Calculations on Cs3Bi2F9 (P321) with DFT (r2SCAN) yield an electron effective mass in the ab plane of 3.2 m0 and an electron mass parallel to the c-axis of 6.6 m0. Calculations on RbTl2CdBr5 (I4/mcm) with r2SCAN+rVV10 yield an energy above the convex hull of 20 meV per atom, a cohesive energy per atom of 2.80 eV/atom, a crystallographic density Dx of 5.71 g cm⁻³ and a formation energy with SOC of -1.177 eV/atom. With DFT (r2SCAN), we obtain for SrNi4Sn2 (I4/mcm) a L* value of 69, an a* of 2, a b* value of 3 and a chroma in the CIE L*a*b* colour space of 4. Calculations on BaZrAs2 (R-3m) with r2SCAN+rVV10 yield a modulus of rigidity of 42.5 GPa, a Young's modulus E of 106 GPa, a Poisson's ratio of 0.25, a crystallographic density Dx of 5.89 g cm⁻³, a modulus of hydrostatic compression of 69.5 GPa and a Ranganathan–Ostoja-Starzewski anisotropy index of 1.3.